* As2Be4NaP [C2/m, no. 12]: DFT-HSE06 theoretical E_g^dir 1.792 eV
* GaLi3 [Fm-3m, no. 225]: RPA@PBEsol (remark: doubtful: it includes the strain energy of another functional's geometry) heat of formation -0.20 eV/atom
* Mo3Sb7 [Im-3m, no. 229], +2% [001] uniaxial strain: DFT (LDA) D(E) averaged from about 0.4 eV below to about 0.4 eV above E_F 0.816 states/eV per atom
* Y3Sc3B2N8 [R3m]: HISS+SOC cell volume per atom 10.8 Å³/atom
* Pb2CdSnTe4 [R3m]: TASK electron effective mass 0.15 m0
* S5SeTe2Zr4 [P1, no. 1]: PET-OMAD-S (machine-learned potential) (remark: doubtful: it includes the strain energy of another functional's geometry) heat of formation -1.38 eV/atom
* MgPb3S4 [R-3m]: DFT-PBEsol (remark: doubtful: the gap is so narrow that the bands may be inverted) electron effective mass 0.26 m0
* PtFePdNi [P2/m]: PBEsol+DMFT max. long-lived d moment (PM state) 2.825 Bohr magnetons, max. instantaneous d moment 2.961 Bohr magnetons
* Co4Hf3Ir4Rh [P2/m, no. 10]: PET-OMat-S (machine-learned potential) K_0 212 GPa
* Ru3PtNiAl5 [P4mm]: r2SCAN+SOC D(E) averaged from about 0.2 eV below to about 0.2 eV above E_F 0.384 states/eV per atom
* B2MgNi2 [I4/mmm, no. 139]: MACE-MPA-0 (machine-learned potential) (remark: without LO-TO splitting) ω_max(Γ) 585 cm-1
* C6H8I2N2Ni [P2/c, no. 13]: r2SCAN+rVV10 mass density 2.698 g/cm³, mean nearest-neighbor separation 1.291 Å, unit cell dimension a 7.353 Å, unit cell dimension b 10.79 Å, c-axis length 7.248 Å, interaxial angle β in the conventional cell 115.8 degrees
* C7H6BrN3O4S2 [P1, no. 1]: r2SCAN+D3(BJ) (remark: doubtful) reciprocal of the direction-averaged inverse hole effective mass 4.649 m0
* InAl3P4 [Amm2]: r2SCAN0 theoretical energy gap 2.93 eV
* Ge4La4PbSn [P4/m, no. 83]: DFT-HSE06 (remark: doubtful: it includes the strain energy of another functional's geometry) heat of formation -0.88 eV/atom
* MgYRh2Ge2 [P-3m1]: DFT-HSE06 D(E) averaged from about 0.2 eV below to about 0.2 eV above E_F 0.335 states/eV per atom, VRH shear modulus G 59.14 GPa, polycrystalline Young's modulus (Hill) 151.5 GPa, C11 230.4 GPa, C12 94.76 GPa, C13 61.78 GPa
* NiO4Zn2 [Imma, no. 74]: DFT-PBEsol cell volume per atom 10.1 Å³/atom
* stannite-type Ag2S4SnZn: DFT-r2SCAN cell volume per atom 22.9 Å³/atom
* Au2CrNi [I-4m2, no. 119], -3.6% [110] uniaxial strain: DFT-r2SCAN D(E) averaged from about 0.4 eV below to about 0.4 eV above E_F 0.804 states/eV per atom, max. atomic spin moment m_s 3.583 Bohr magnetons
* Fe2Ge3Sc2 [Cmcm, no. 63]: DFT-PBEsol magnetic moment per atom 0.43 μ_B/atom
* Cl2ILi [P63/mmc, no. 194], at a pressure of 2 GPa: rSCAN electron effective mass 0.51 m0
* AgAlSnS4 [C2], on the lattice of AgAlGeS4: HSEsol theoretical E_g^dir 2.053 eV
* AgIrS2 [P-3m1, no. 164], keeping the NaIrS2 lattice: evGW0@PBEsol theoretical energy gap 0.85 eV
* Ag7Cu [Fm-3m, no. 225]: DFT-r2SCAN cell volume per atom 16.6 Å³/atom
* AlB2-type BaGa2 [P6/mmm, no. 191]: DFT-HSE06 theoretical energy gap 0.00 eV
* CaSn2Te3 [P-3m1, no. 164], -1% (0001) biaxial strain: DFT-HSE06 cell volume per atom 32.3 Å³/atom
* La2NiPdSn2 [P-6m2, no. 187]: DFT-r2SCAN (remark: doubtful: it relaxed to a cell whose proportions differ from the given one's by over 8%) heat of formation -0.76 eV/atom
* CdPbSSe [R3m, no. 160]: PET-OMat-S (machine-learned potential) (remark: without LO-TO splitting) ω_max(Γ) 228 cm-1
* F6GaSc [R-3, no. 148]: SevenNet-l3i5 (machine-learned potential) heat of formation -3.34 eV/atom
* AgAuCs6Se2 [P-6m2, no. 187]: SCAN theoretical energy gap 1.94 eV
* TaCo2Ga [P4/mmm]: v2-sregTM magnetic moment per atom 0.50 μ_B/atom
* Cl6FeIn2Pb [R-3, no. 148], -0.8% [11-20] uniaxial strain: DFT-PBEsol (remark: doubtful: the cell may not be fully relaxed) energy difference ΔE with respect to the unstrained lattice 0.109 meV atom⁻¹, uniaxial stress σ (positive in tension) -0.089 GPa